Calculated properties

| Compound | Case | Functional | Remark | ¹¹⁵In quadrupolar coupling constant C_Q [MHz] |
|---|---|---|---|---|
| InGaZnO₄ with an amorphous structure | In atom (bonded to 5 O; 3.58 Å from the defect) at interstitial H (charge +1; as a hydroxyl; nearest metals Ga at 2.4 Å, Ga at 2.7 Å, Zn at 2.7 Å, Ga at 2.8 Å and Ga at 3.2 Å) | HSE06 on r2SCAN geometries | such values missed their lab check, which had only other elements; a learned potential made the glass; includes a lasting rearrangement of the glass | -224 |